First-principles data

crystal; symmetry; functional; theoretical direct–fundamental bandgap difference (optimally tuned hybrid functional) [eV]
orthorhombic HgZnS2; #26; an optimally tuned hybrid (PBE-based, with a spin-orbit correction); 0.00
PbIn2Se4; Cccm; an optimally tuned hybrid (PBE-based, with a spin-orbit correction); 0.02
rhombohedral Mg2RuH6; #148; an optimally tuned hybrid (PBE-based, with a spin-orbit correction); 0.00
rhombohedral Li2ZrTeO6; #146; an optimally tuned hybrid (PBE-based, with a spin-orbit correction); 0.35